When the Pa₄Ge₃(100) surface (space group I4̄3d, cubic) is calculated with PBEsol (remark: perhaps lowered by a distortion), the specific surface energy is 1.54 J m-2.
When the BaCa₆O(PO₄)₄(123̄2) surface (space group R3̄m, rhombohedral) is calculated with r²SCAN (remark: perhaps lowered by a distortion), the specific surface energy is 0.95 J m-2.
We ran r²SCAN on the CoMnSnF₆(011̄5) surface (space group R3, rhombohedral) and found that its specific surface energy is 0.37 J m-2.
We ran r²SCAN on the SrLaMgTaO₆(111̄) surface (space group P2₁, monoclinic) and found that its specific surface energy is 1.44 J m-2.
We ran r²SCAN on the (112) surface of Mn5Ga2Si (space group I4/mmm) and found that its specific surface energy is 1.58 J m-2.
When the (101) surface of Sr2Mg3Se5 (space group C2/m) is calculated with r²SCAN+rVV10, the specific surface energy is 0.47 J m-2.
We ran r²SCAN+D4 on the (170) surface of BiTe3 (space group Cmcm) (remark: perhaps lowered by a distortion) and found that its specific surface energy is 0.22 J m-2.
When the α-Sr₂V₂O₇(010) surface is calculated with r²SCAN, the specific surface energy is 0.44 J m-2.
We ran r²SCAN+rVV10 on the SnGe₉(301) surface (space group I4̄, tetragonal) and found that its specific surface energy is 1.22 J m-2.
When the SnNbS₂(100) surface (space group P2₁/c, monoclinic) is calculated with r²SCAN+rVV10, the specific surface energy is 0.24 J m-2.
We ran r²SCAN on the MgRh₂Ga(210) surface (space group Fm3̄m, cubic) and found that its specific surface energy is 2.06 J m-2.
We ran r²SCAN+rVV10 on the La₃BiO(100) surface (space group Pm3̄m, cubic) and found that its specific surface energy is 0.84 J m-2.